DFT results

formula & case & method & remark & result \\
\hline
a-Ga$_{2}$O$_{3}$ & Ga atom (with a share of the trapped electrons; neighbours O at 1.90 and 1.95 Å; H at 1.68 Å; nearest metal Ga at 2.47 Å; 1.2 Å from the defect) at an O vacancy holding one H (charge -1; as H on metal; the missing O was bonded to 4 Ga; nearest metals Ga at 1.2 Å, Ga at 1.5 Å, Ga at 3.2 Å, Ga at 3.4 Å and Ga at 3.4 Å) & LAK on r2SCAN geometries & such values missed their lab check; a learned potential made the glass; metals trap two of the electrons, and in HSE06 such forms are almost never as stable as charge +1 & quadrupole coupling C_Q of ⁷¹Ga -26.7 MHz; field-gradient asymmetry η 0.77 \\
amorphous InGaZnO4 of low density (4.75 g/cm³) & Ga atom (bonded to 4 O; 3.21 Å from the defect) at an O vacancy holding two H (charge +2; as one H on metal and a hydroxyl; the missing O was bonded to 2 In and 1 Ga; nearest metals Ga at 1.7 Å, In at 2.0 Å, In at 2.3 Å, In at 3.6 Å and Zn at 4.6 Å) & LAK on r2SCAN geometries & such values missed their lab check; a learned potential made the glass & quadrupole coupling C_Q of ⁷¹Ga 9.1 MHz \\
amorphous multicomponent oxide with In, Ga and Zn cations in a mole ratio of 1:1:2 & Ga atom (bonded to 4 O; 3.14 Å from the defect) at an O vacancy (charge +2; the missing O was bonded to 1 Ga and 2 Zn; nearest metals Zn at 1.9 Å, Zn at 2.1 Å, Ga at 2.6 Å, Ga at 3.1 Å and Zn at 3.2 Å) & HSE06 on r2SCAN geometries & such values missed their lab check; a learned potential made the glass & quadrupole coupling C_Q of ⁷¹Ga 16.6 MHz \\
amorphous multicomponent oxide with In, Ga and Zn cations in a mole ratio of 1:1:4 & Ga atom (bonded to 4 O at 1.82 to 1.88 Å) (the lower in coupling of 2 such), pristine structure from quench run 4 & LAK on r2SCAN geometries & such values missed their lab check; a learned potential made the glass & quadrupole coupling C_Q of ⁷¹Ga 8.8 MHz \\
amorphous multicomponent oxide with In, Ga and Zn cations in a mole ratio of 1:3:2 & Ga atom (bonded to 5 O at 1.86 to 2.11 Å), pristine structure from quench run 3 & LAK on r2SCAN geometries & such values missed their lab check; a learned potential made the glass; the sign means little, as η is near 1 & quadrupole coupling C_Q of ⁷¹Ga -11.1 MHz \\
amorphous multicomponent oxide with In, Ga and Zn cations in a mole ratio of 2:3:1 & Ga atom (with a share of the trapped electrons; neighbours O at 1.90, 1.93 and 1.98 Å; nearest metal Ga at 2.40 Å; 2.52 Å from the defect) at interstitial H (charge -1; as a hydroxyl; nearest metals Zn at 2.5 Å, Ga at 2.5 Å, Ga at 2.6 Å, Ga at 2.8 Å and Ga at 3.2 Å) & DFT (r2SCAN) & such values missed their lab check; a learned potential made the glass; metals trap two of the electrons, and in HSE06 such forms are almost never as stable as charge +1 & quadrupole coupling C_Q of ⁷¹Ga 38.4 MHz; field-gradient asymmetry η 0.43 \\
amorphous multicomponent oxide with In, Ga and Zn cations in a mole ratio of 2:2:1 & Ga atom (bonded to 4 O at 1.81 to 1.87 Å) (the lower in coupling of 2 such), pristine structure from quench run 8 & DFT (r2SCAN) & such values missed their lab check; a learned potential made the glass & quadrupole coupling C_Q of ⁷¹Ga -16.7 MHz; field-gradient asymmetry η 0.80 \\
amorphous multicomponent oxide with In, Ga and Zn cations in a mole ratio of 1:4:1 & Ga atom (bonded to 4 O; 3.57 Å from the defect) at an O vacancy holding two H (charge +2; as one H on metal and a hydroxyl; the missing O was bonded to 1 In and 2 Ga; nearest metals Ga at 1.6 Å, Ga at 2.0 Å, In at 2.6 Å, Ga at 3.2 Å and Ga at 3.3 Å) & DFT (r2SCAN) & such values missed their lab check; a learned potential made the glass & quadrupole coupling C_Q of ⁷¹Ga 14.1 MHz; field-gradient asymmetry η 0.72 \\